At the transition-state theory on optB88-vdW//r²SCAN+rVV10 (no better than guessing on published processes) level, the initial uptake of methoxo(methyl)bis(methylcyclopentadienyl)hafnium with no inhibitor on clean Cu(111) against amorphous Si3N4 bearing 4.3 F/nm² and 4.3 NH/nm² (precursor at 10 Pa) (remark: r2SCAN+rVV10 missed its lab check on sticking probabilities; first steps on ideal surfaces, not a film's selectivity; one patch of a glass that a learned potential made; the limits are for a further step that takes 1 s or no time; the slab has a lower form; this approach missed its lab check on selectivity; uptake on Cu(111) may be too high) shows a lower bound on log10[r(Cu(111))/r(fluorinated Si3N4)] at 150 °C of -2.4, a lower bound on log10[r(Cu(111))/r(fluorinated Si3N4)] at 250 °C of -1.9, a lower bound on log10[r(Cu(111))/r(fluorinated Si3N4)] at 350 °C of -1.5, an upper bound of lg(r(Cu(111))/r(F-terminated Si3N4)) at T = 150 °C of 5.8, an upper bound of lg(r(Cu(111))/r(F-terminated Si3N4)) at T = 250 °C of 4.8 and an upper bound of lg(r(Cu(111))/r(F-terminated Si3N4)) at T = 350 °C of 4.1.